Calculated properties

Formula	Space group	Theory	Result	expt.
PaO₂(IO₃)	Pna2₁, No. 33	HSE06	theoretical least direct gap 4.91 eV; theoretical band gap with spin-orbit coupling 4.39 eV	-
BaHf2SnO6	R3m	HSE06	theoretical least direct gap 4.55 eV	-
Ba2CuSbF2	P63/mmc	HSE06	theoretical least direct gap 1.08 eV	-
cubic spinel Zn2GeO4	Fd-3m	HSE06	theoretical least direct gap 3.48 eV; density 6.12 g/cm³; energy above competing phases 80 meV/atom	Zn2GeO4 (R-3): band gap 4.68 eV; Zn2GeO4 (hexagonal, R-3): density 4.82 g/cm³
Zn3O2(OH)2	P-3m1	HSE06	theoretical least direct gap 0.43 eV	-
ZnGa₂O₄ (zinc gallate)	Imma, No. 74	HSE06	theoretical least direct gap 3.37 eV	-
NaHSe (sodium hydrogen selenide)	R3m, No. 160	HSE06	theoretical least direct gap 3.60 eV	-
cubic sodium molybdate	-	HSE06	theoretical least direct gap 6.00 eV	optical gap 4.57 eV (absorption edge from [F(R)hv]^2 plot, UV-Vis diffuse reflectance)
KBi₂InO₆	R3, No. 146	HSE06	theoretical least direct gap 2.46 eV	-
KOH (potassium hydroxide)	P2₁/c, No. 14	HSE06	theoretical least direct gap 5.48 eV; density 2.19 g/cm³; energy above competing phases -183 meV/atom	KOH (P21/m): density 2.1 g/cm³ (specific gravity)
KCuTe	P6₃/mmc, No. 194	HSE06	theoretical least direct gap 1.74 eV	-
LiBiSe2	Fd-3m	HSE06	theoretical least direct gap 2.24 eV	-